Simulation summary

BN (F-43m), Ti on B's site, net spin 1 μB at charge 0 and 2 μB at charge -1
functional: DFT-HSE06
remark: such energies were too low in their lab check
vertical photoionization energy (electron release from charge -1): 0.84 eV
vertical emission energy if radiative (hole capture at charge -1): 4.95 eV

sinoite (Si2N2O), Ti-for-Si substitution, net magnetization 1 μB (q = -1), 2 μB (q = -2)
functional: HISS
remark: one charge is never the lowest (negative U); such values missed their lab check
vertical photoionization energy (electron release from charge -2): 1.48 eV
vertical emission energy if radiative (hole capture at charge -2): 5.95 eV